bare (111) face of copper, reaction C4H4N* + H2O → pyrrole + OH* at a full inhibitor layer of pyrrole (bound by pyrrole → C4H4N* + ½ H2; 4.0 per nm²), 1.48 nm² cell; optB88-vdW//r2SCAN+rVV10 (remark: r2SCAN+rVV10 missed its lab check on layers' densities and losses; other bonds change too); reaction energy to the fully separated products, referenced to the separated reactants: 0.57 eV; gaseous product desorption energy: 0.98 eV
the reaction Ru(EtCp)2* + O* → Ru(cyclo[C(CHCH3)CHCHCHCH])(EtCp)* + OH* on Ru(0001); r2SCAN+rVV10//rev-vdW-DF2 (remark: this method puts whole depositions too far uphill); reaction energy E_rxn, non-interacting separate adsorbates: -1.41 eV
*CH3CH2CH3 → *CH3CH2CH2 + *H on the Al/Sc-terminated Al3Sc(111) facet; rev-vdW-DF2 (remark: not checked against measurements); reaction energy E_rxn, non-interacting separate adsorbates: 0.09 eV
hydroxylated monoclinic ZrO2(-111), with 4.5 bridging OH per nm², reaction O-H* + Mo(PhEt)2 → O-Mo(PhEt)(PhEt·H)* (Mo(PhEt)2 = bis(ethylbenzene)molybdenum), 1.33 nm² cell; optB88-vdW//r2SCAN+rVV10 (remark: not checked against measurements); energy change of reaction from isolated reactants to adsorbed products: -0.76 eV
*AlH(CH3)2Cl → *Al(CH3)2Cl + *H on the Al/Ir-terminated IrAl(110) facet; r2SCAN+rVV10//rev-vdW-DF2 (remark: this method puts whole depositions too far uphill; a bond is so stretched that an adsorbate may be little more than its pieces); reaction energy E_rxn, non-interacting separate adsorbates: -0.03 eV
Mo(110) surface, no adsorbates or surface termination groups, reaction Cl* + SiH3* → SiH3Cl (ligand's removal by a reducing agent's fragment; following SiH3Cl → SiH3* + Cl*; the grafted Si is bonded to three Mo of the surface), 1.12 nm² cell; RPBE//r2SCAN+rVV10 (remark: not checked against measurements); reaction energy including product desorption: 2.57 eV
amorphous HfO2 with 6.7 OH per nm², reaction O-[C3H9Si]* + HfCp2Cl2 → O-Hf(C5H5)2Cl* + [C3H9Si]Cl (HfCp2Cl2 = dichlorobis(cyclopentadienyl)hafnium) at a full inhibitor layer of (dimethylamino)trimethylsilane (bound by SiMe3(NMe2) + H* → SiC3H9* + C2H7N; 2.5 per nm²), 1.19 nm² cell; ωB97M-V//r2SCAN+rVV10 (remark: not checked against measurements; one patch of a glass that a learned potential made); reaction energy to the fully separated products, referenced to the separated reactants: 0.08 eV
N(CH3)2 transfer from adsorbed Al(N(CH3)2)Cl to the Al/Co-terminated CoAl(110) surface leaving adsorbed AlCl; rev-vdW-DF2 (remark: this method puts whole depositions too far uphill); reaction energy E_rxn, non-interacting separate adsorbates: 0.18 eV
bare TiN(100), reaction RuO4 → RuO3* + O* at a full inhibitor layer of butanethiol (bound by BuSH → C4H9S* + ½ H2; 5.6 per nm²), 1.78 nm² cell; r2SCAN+rVV10 (remark: not checked against measurements; a surface atom is drawn up, over an unknown barrier; other bonds change too; the inhibitors move aside, over an unknown barrier; the reference layer relaxed to a lower form); energy change of reaction from isolated reactants to adsorbed products: -4.96 eV
free sheet of graphene, etch step ClF3(g) → ClF2 (near the surface, with no covalent bond to it) + F (on 1 C), where the ClF2 is held as an anion (ClF3 breaking its Cl-F bond), 1.30 nm² cell; RPBE//r2SCAN+rVV10 (remark: not checked against measurements); energy of the product relative to the separated reactants: -0.09 eV
reaction NH* → H* + N* on Si/Ti-terminated C54-TiSi2(131) (axes a < b < c); optB88-vdW//rev-vdW-DF2 (remark: not checked against measurements); reaction energy E_rxn, non-interacting separate adsorbates: 0.21 eV
the reaction BH3* → BH2* + H* on Rh(111) precovered with 23.8 B per nm², 1.01 nm² cell; RPBE//rev-vdW-DF2 (remark: not checked against measurements; the surface itself rearranges; the layer rearranges into a lower form than its reference; an adsorbed state may be short-lived; the layer has a lower arrangement that the search missed); reaction energy E_rxn, non-interacting separate adsorbates: 0.04 eV
reaction Al(N(CH3)2)(iPr-amd)* → Al(iPr-amd)* + N(CH3)2* on Al-terminated θ-CuAl2(001), iPr-amd: N,N'-diisopropylacetamidinate; r2SCAN+rVV10//rev-vdW-DF2 (remark: this method puts whole depositions too far uphill); reaction energy E_rxn, non-interacting separate adsorbates: 0.28 eV
amorphous phase of MgAl2O4, reaction Al-O + H2O → Al-OH + H-O of one molecule with one Al-O bond, mean over 3 typical bonds; r2SCAN on r2SCAN+rVV10 geometries (remark: the same calculation in r2SCAN+rVV10 missed its lab check on reaction energies; a learned potential made the glass; the search is unsure in glasses with a metal; many such bonds gave no path; at some sites the attacked bond doesn't fully break; at some sites it includes a lasting rearrangement of the glass); ΔE_rxn (vs. free molecule + empty glass, negative = favourable): 0.53 eV
bare (110) face of tungsten, reaction Mo(cht)(CO)3 → C10H7MoO3* + H* (by C-H scission; Mo(cht)(CO)3 = tricarbonyl(cycloheptatriene)molybdenum) at a full inhibitor layer of 3-hexyne (bound by hexyne → C6H9* + ½ H2; 3.4 per nm²), less one molecule per cell,, 1.48 nm² cell; rev-vdW-DF2//r2SCAN+rVV10 (remark: not checked against measurements; no path to this product was searched; other bonds change too); energy change of reaction from isolated reactants to adsorbed products: -2.88 eV
*CH3CH → *CH3 + *CH on the Si-terminated (110) facet of Mo5Si3; rev-vdW-DF2 (remark: not checked against measurements); reaction energy E_rxn, non-interacting separate adsorbates: -0.13 eV
the reaction Al(C2H5)2F* → Al(C2H5)F* + C2H5* on Al/Rh-terminated RhAl(110); RPBE//rev-vdW-DF2 (remark: this method puts whole depositions too far uphill); reaction energy E_rxn, non-interacting separate adsorbates: -0.23 eV
elementary step *SiI2OC(CH3)(CHC(CH3)(O)) → *acac + *SiI2 over PtSi(011) (Si-terminated, cell with b < a < c), acac: acetylacetonate; r2SCAN+rVV10//rev-vdW-DF2 (remark: not checked against measurements); reaction energy E_rxn, non-interacting separate adsorbates: 0.88 eV
amorphous SiO2 with 4.1 OH/nm², reaction [C4H9O3P]H* + MoO2Cl2 → [C4H9O3P]MoO2Cl* + HCl at a full inhibitor layer of butylphosphonic acid (bound by BuPO3H2 + OH* → PC4H10O3* + H2O; 3.4 per nm²), 1.45 nm² cell; r2SCAN+rVV10 (remark: not checked against measurements; a chelated product may be lower; one patch of a glass that a learned potential made; the slab has a lower form); energy change of reaction from isolated reactants to adsorbed products: -0.50 eV; reaction energy to the fully separated products, referenced to the separated reactants: -0.33 eV
elementary step SiF3I* + * → SiF3* + I* on tetragonal MoSi2(112) with Si termination; RPBE//rev-vdW-DF2 (remark: not checked against measurements); reaction energy E_rxn, non-interacting separate adsorbates: -1.41 eV
Si(100)(2×1) with two F atoms per dimer (one on each Si), etch step (*Si)SnF3 + *Si-F → *Si + *Si + SnF4(g) (SnF4 leaving, with a neighbour's F; once the site has reacted with 2 F2; Sn in place of the reacting Si atom), 1.18 nm² cell; r2SCAN+rVV10 (remark: this method missed its lab check on desorption; may include the relief of strain in an etched pit); energy change on reaction to the separated products: 3.20 eV
amorphous Zr2Al2O7, reaction Al-O + HF → Al-F + H-O of one molecule with one Al-O bond, at one 2 Å bond picked as typical, with the attacked Al bonded to 6 O, and the leaving O to 2 Al and 1 Zr at angles of 98° and 126° to the bond; r2SCAN+rVV10 (remark: this method missed its lab check on reaction energies; a learned potential made the glass; other bonds change too; the search is unsure in glasses with a metal; the molecule falls apart with no barrier); ΔE_rxn (vs. free molecule + empty glass, negative = favourable): -0.53 eV
dissociation of adsorbed Ir(PF3) into Ir* and PF3* on Ir(111); optB88-vdW//rev-vdW-DF2 (remark: this method puts whole depositions too far uphill); reaction energy E_rxn, non-interacting separate adsorbates: -0.03 eV
a-Si3N4 with an areal density of 4.3 per nm² for NH2 and 4.3 per nm² for NH, reaction N-H* + Hf(NEtMe)4 → N-Hf(NEtMe)3* + HNEtMe (Hf(NEtMe)4 = tetrakis(ethylmethylamido)hafnium) at a full inhibitor layer of acetylacetone (enol) (bound by Hacac + NH2* → C5H7O2* + NH3; 3.4 per nm²), less one molecule per cell,, 1.16 nm² cell; optB88-vdW//r2SCAN+rVV10 (remark: not checked against measurements; its edge-sharing tetrahedra may be unusually reactive; one patch of a glass that a learned potential made; the slab has a lower form); energy change of reaction from isolated reactants to adsorbed products: 1.16 eV; reaction energy to the fully separated products, referenced to the separated reactants: 0.93 eV